Simulation summary

C13H16Ru (P212121), at 4 GPa | rVV10 | mean electron mass: 3.60 electron masses
rhombohedral AsN<sub>9</sub> (R-3), constrained to the SbN<sub>9</sub> lattice | DFT (LDA) | mean electron mass: 2.52 electron masses